[hybrid DFT (HSE06)] TlSe-type GaInTe2, Nb_{Ga} center, 1/8 substitution: energy of substitution = 1.13 eV
[DFT (PBEsol)] Sn2Si2Ge3 (Cm), Ga substituting for Sn (site 2 of 4), 1 in 12: energy of substitution = -0.21 eV
[DFT (r2SCAN)] Ti4N (titanium nitride) (Cmmm), As_{N} center, 1/6 substitution: energy of substitution = 4.46 eV
[DFT (PBEsol)] Ga4Al3P7 (gallium aluminum phosphide) (R3), O_{P} center (site 3 of 3), 1/21 substitution: energy of substitution = -0.52 eV
[DFT (PBEsol)] La-Pd-Cu compound La2Pd2Cu (C2/m), Zn_{Cu} center, 1/6 substitution: energy of substitution = -0.54 eV
[r2SCAN-L] cotunnite HfO2 (Pnma), Ru substituting for Hf, 1 in 8 (remark: doubtful: it includes the strain energy of another functional's geometry): energy of substitution = 9.23 eV
[DFT (PBEsol)] CaGa2O4 (calcium gallium oxide) (Fd-3m), Na_{Ca} center, 1/4 substitution: energy of substitution = 4.62 eV
[r2SCAN+D3(BJ)-ATM] Ba2Ti13O22 (barium titanium oxide) (Cmce), C_{O} center (site 5 of 7), 1/44 substitution: energy of substitution = 4.92 eV